| Compound | Case | Theory | Remark | Result |
|---|---|---|---|---|
| pristine Rh(111) | surface Rh atom (bonded to H and 9 Rh; level with the adsorbate-free surface's top heavy atom; one of 4 alike) beside reacted SiH2(NMe2)2 (split into C4H12N2Si (on Rh) and 2 × H (on Rh)), surface concentration Γ = 1.01 nm⁻² | r2SCAN on r2SCAN+rVV10 geometries | other products may be lower | Bader effective charge of rhodium in the ground state -0.02 e; atoms-in-molecules (AIM) charge on Rh with the core vacancy present and its charge counted -0.13 e |
| bare W(110) surface versus an amorphous Si3N4 surface with 4.3 NH2 per nm² and 4.3 NH per nm² | initial uptake of MoCl5 after the inhibitor 1,3-diisopropylimidazol-2-ylidene (100 Pa; a layer with a one-molecule gap in each cell wherever it stays), precursor partial pressure 10 Pa | transition-state theory on r2SCAN+rVV10 (no better than guessing on published processes) | this method missed its lab check on sticking probabilities; first steps on ideal surfaces, not a film's selectivity; one patch of a glass that a learned potential made; the slab has a lower form; this approach missed its lab check on selectivity; uptake on Si3N4 may be too high; uptake on W(110) is rough | log10 of the uptake selectivity for W(110) over Si3N4 (ratio of rates) at 250 °C 0.0; log10 of the uptake selectivity for W(110) over Si3N4 (ratio of rates) at 400 °C 0.1; log10 of the uptake selectivity for W(110) over Si3N4 (ratio of rates) at 550 °C 0.5 |